crystal & symmetry & case & method & remark & highest optical phonon frequency at Γ [cm^-1] \\
\hline
Mg2SiS4 & Fd-3m, no. 227 & - & PBEsol & without LO-TO splitting & 466 \\
RbZnP & P6_3/mmc, no. 194 & - & PBEsol & without LO-TO splitting & 319 \\
MgScTa & I4mm, no. 107 & on the lattice of MgScZr & PBEsol & without LO-TO splitting & 223 \\
Cs2TlCl3 & Immm, no. 71 & +1.5% biaxial strain in the (001) plane & r2SCAN & without LO-TO splitting & 128 \\